Co monomer at a close-packed step on Pd(100) by transition-state theory on r²SCAN+rVV10 with PBEsol's prefactor (remark: this method missed its lab check on barriers; the slab's magnetism may be an artefact) => rate per path of hopping on the terrace (25 °C) 0.00059 s⁻¹, rate per path of hopping on the terrace (100 °C) 0.90 s⁻¹, rate per path of hopping on the terrace (250 °C) 3800 s⁻¹, rate per path of hopping on the terrace (400 °C) 400000 s⁻¹
single adatom of Fe at a step of type A (square microfacet) on Rh(111) by transition-state theory on PBEsol (remark: the same calculation in r2SCAN+rVV10 missed its lab check on barriers) => rate per path of hopping on the terrace (25 °C) 6.6e+08 s⁻¹, rate per path of hopping on the terrace (100 °C) 3.6e+09 s⁻¹, rate per path of hopping on the terrace (250 °C) 2.4e+10 s⁻¹, rate per path of hopping on the terrace (400 °C) 7e+10 s⁻¹
single adatom of Ag at a step of type A (square microfacet) on Al(111) by transition-state theory on PBEsol with r²SCAN+rVV10's prefactor (remark: the same calculation in r2SCAN+rVV10 missed its lab check on barriers; only a scale, as the barrier is under 3 kT) => rate per path of hopping on the terrace (25 °C) 7e+10 s⁻¹, rate per path of hopping on the terrace (100 °C) 1.3e+11 s⁻¹, rate per path of hopping on the terrace (250 °C) 2.5e+11 s⁻¹, rate per path of hopping on the terrace (400 °C) 3.7e+11 s⁻¹
Al monomer at a close-packed step on Nb(110) by transition-state theory on r²SCAN+rVV10 with PBEsol's prefactor (remark: this method missed its lab check on barriers; the program warned about an electronic state; the slab's magnetism may be an artefact) => rate per path of hopping on the terrace (25 °C) 1.2e+08 s⁻¹, rate per path of hopping on the terrace (100 °C) 9.6e+08 s⁻¹, rate per path of hopping on the terrace (250 °C) 9.8e+09 s⁻¹, rate per path of hopping on the terrace (400 °C) 3.6e+10 s⁻¹
single adatom of Zn at a step of type A (square microfacet) on Co(0001) by transition-state theory on r²SCAN+rVV10 with RPBE's prefactor (remark: this method missed its lab check on barriers; only a scale, as the barrier is under 3 kT) => rate per path of hopping on the terrace (25 °C) 3.5e+11 s⁻¹, rate per path of hopping on the terrace (100 °C) 4.4e+11 s⁻¹, rate per path of hopping on the terrace (250 °C) 5.7e+11 s⁻¹, rate per path of hopping on the terrace (400 °C) 6.6e+11 s⁻¹
Co monomer at a close-packed step on Ir(100) by transition-state theory on r²SCAN+rVV10 (remark: this method missed its lab check on barriers) => rate per path of hopping on the terrace (25 °C) 0.00044 s⁻¹, rate per path of hopping on the terrace (100 °C) 0.75 s⁻¹, rate per path of hopping on the terrace (250 °C) 3600 s⁻¹, rate per path of hopping on the terrace (400 °C) 400000 s⁻¹
single adatom of Co at a step of type A (square microfacet) on Ru(0001) by transition-state theory on PBEsol (remark: the same calculation in r2SCAN+rVV10 missed its lab check on barriers) => rate per path of hopping on the terrace (25 °C) 2.6e+06 s⁻¹, rate per path of hopping on the terrace (100 °C) 4.5e+07 s⁻¹, rate per path of hopping on the terrace (250 °C) 1.1e+09 s⁻¹, rate per path of hopping on the terrace (400 °C) 6.7e+09 s⁻¹
single adatom of Ti at a step of type A (square microfacet) on Os(0001) by transition-state theory on PBEsol with r²SCAN+rVV10's prefactor (remark: the same calculation in r2SCAN+rVV10 missed its lab check on barriers) => rate per path of hopping on the terrace (25 °C) 710000 s⁻¹, rate per path of hopping on the terrace (100 °C) 1.6e+07 s⁻¹, rate per path of hopping on the terrace (250 °C) 5.5e+08 s⁻¹, rate per path of hopping on the terrace (400 °C) 4e+09 s⁻¹
single adatom of Mg at a step of type A (square microfacet) on Pt(111) by transition-state theory on r²SCAN+rVV10 with PBEsol's prefactor (remark: this method missed its lab check on barriers; the slab's magnetism may be an artefact; only a scale, as the barrier is under 3 kT) => rate per path of hopping on the terrace (250 °C) 1.7e+11 s⁻¹, rate per path of hopping on the terrace (400 °C) 3.3e+11 s⁻¹
isolated Bi adatom at the B-type step (triangular microfacet) on Ag(111) by transition-state theory on RPBE with r²SCAN+rVV10's prefactor (remark: the same calculation in r2SCAN+rVV10 missed its lab check on barriers; only a scale, as the barrier is under 3 kT) => rate per path of hopping on the terrace (25 °C) 4.2e+11 s⁻¹, rate per path of hopping on the terrace (100 °C) 5.2e+11 s⁻¹, rate per path of hopping on the terrace (250 °C) 6.6e+11 s⁻¹, rate per path of hopping on the terrace (400 °C) 7.6e+11 s⁻¹
isolated Sn adatom at the B-type step (triangular microfacet) on Hf(0001) by transition-state theory on PBEsol (remark: the same calculation in r2SCAN+rVV10 missed its lab check on barriers) => rate per path of hopping on the terrace (25 °C) 2.3e+08 s⁻¹, rate per path of hopping on the terrace (100 °C) 1.4e+09 s⁻¹, rate per path of hopping on the terrace (250 °C) 1.1e+10 s⁻¹, rate per path of hopping on the terrace (400 °C) 3.5e+10 s⁻¹
single adatom of Fe at a step of type A (square microfacet) on Au(111) by transition-state theory on RPBE with r²SCAN+rVV10's prefactor (remark: the same calculation in r2SCAN+rVV10 missed its lab check on barriers; the adatom is metastable, as it's lower once it enters or rearranges the surface; only a scale, as the barrier is under 3 kT) => rate per path of hopping on the terrace (250 °C) 1.5e+11 s⁻¹, rate per path of hopping on the terrace (400 °C) 2.6e+11 s⁻¹
Au monomer at a close-packed step on V(110) by transition-state theory on PBEsol (remark: the same calculation in r2SCAN+rVV10 missed its lab check on barriers) => rate per path of hopping on the terrace (25 °C) 4.1e+06 s⁻¹, rate per path of hopping on the terrace (100 °C) 5e+07 s⁻¹, rate per path of hopping on the terrace (250 °C) 8.7e+08 s⁻¹, rate per path of hopping on the terrace (400 °C) 4.2e+09 s⁻¹
isolated Sn adatom at the B-type step (triangular microfacet) on Cu(111) by transition-state theory on RPBE with r²SCAN+rVV10's prefactor (remark: the same calculation in r2SCAN+rVV10 missed its lab check on barriers; only a scale, as the barrier is under 3 kT) => rate per path of hopping on the terrace (25 °C) 2.7e+11 s⁻¹, rate per path of hopping on the terrace (100 °C) 3.6e+11 s⁻¹, rate per path of hopping on the terrace (250 °C) 5e+11 s⁻¹, rate per path of hopping on the terrace (400 °C) 6e+11 s⁻¹
a single Sn adatom at an A step (with a square microfacet) of Re(0001) by transition-state theory on r²SCAN+rVV10 (remark: this method missed its lab check on barriers; only a scale, as the barrier is under 3 kT) => rate per path of hopping on the terrace (25 °C) 2.3e+11 s⁻¹, rate per path of hopping on the terrace (100 °C) 3.1e+11 s⁻¹, rate per path of hopping on the terrace (250 °C) 4.4e+11 s⁻¹, rate per path of hopping on the terrace (400 °C) 5.4e+11 s⁻¹
isolated Cu adatom at the B-type step (triangular microfacet) on Ni(111) by transition-state theory on RPBE (remark: the same calculation in r2SCAN+rVV10 missed its lab check on barriers; only a scale, as the barrier is under 3 kT) => rate per path of hopping on the terrace (25 °C) 1.3e+11 s⁻¹, rate per path of hopping on the terrace (100 °C) 2.2e+11 s⁻¹, rate per path of hopping on the terrace (250 °C) 3.9e+11 s⁻¹, rate per path of hopping on the terrace (400 °C) 5.5e+11 s⁻¹
isolated Ta adatom at the B-type step (triangular microfacet) on Mg(0001) by transition-state theory on r²SCAN+rVV10 (remark: this method missed its lab check on barriers; only a scale, as the barrier is under 3 kT) => rate per path of hopping on the terrace (25 °C) 1.3e+11 s⁻¹, rate per path of hopping on the terrace (100 °C) 2e+11 s⁻¹, rate per path of hopping on the terrace (250 °C) 3.5e+11 s⁻¹, rate per path of hopping on the terrace (400 °C) 4.7e+11 s⁻¹